intermetallic FeRh2Al8, thin film exposing the (001) face, about 11 Å thick, orientation given in the ordered crystal's axes, with indium in place of the outermost aluminum by vdW-DF-C09 -> density of states within about 0.2 eV of the Fermi level 0.376 states/eV per atom
intermetallic Mg2LaPd (No. 63) by GGA-PBEsol -> density of states within about 0.2 eV of the Fermi level 0.593 states/eV per atom
intermetallic TiNb2Mo(110) slab (No. 225), 9.1 Å thick film by r2SCAN+SOC -> density of states within about 0.2 eV of the Fermi level 1.403 states/eV per atom
Sc3As2S (No. 164) by WC -> density of states within about 0.2 eV of the Fermi level 0.312 states/eV per atom
HfNi8 (I4/mmm), (100) surface, 7.6 Å film by r²SCAN -> density of states within about 0.2 eV of the Fermi level 1.081 states/eV per atom, spin polarisation near the Fermi level -60.26 %, largest spin moment on one atom 0.892 μB
silver tin selenide (AgSn4Se5) (No. 87), (110) slab, 13.0 Å thick film by r2SCAN-L -> density of states within about 0.2 eV of the Fermi level 0.350 states/eV per atom
intermetallic BaPd2Au(11-20) slab (No. 166), 9.2 Å thick film by HSE -> density of states within about 0.2 eV of the Fermi level 0.278 states/eV per atom
calcium lanthanum selenide (Ca4LaSe5), thin film exposing the (001) face, approx. thickness: 15 Å, orientation: {100} (parent cubic basis), substitution: Mg for outermost Ca by r²SCAN -> density of states within about 0.2 eV of the Fermi level 0.182 states/eV per atom
intermetallic La4AgIn(110) slab (No. 123), 5.5 Å thick film by HSE -> density of states within about 0.2 eV of the Fermi level 0.802 states/eV per atom
intermetallic Y3Sc2(001) slab (No. 15), 8.3 Å thick film by GGA-PBEsol -> density of states within about 0.2 eV of the Fermi level 1.948 states/eV per atom
hafnium copper phosphide (Hf4CuP) (No. 124), (101) slab, 8.1 Å thick film by GGA-PBEsol -> density of states within about 0.2 eV of the Fermi level 0.948 states/eV per atom
intermetallic SrPdAl3(100) slab (No. 107), 13.0 Å thick film by mBEEF (remark: doubtful) -> density of states within about 0.2 eV of the Fermi level 0.474 states/eV per atom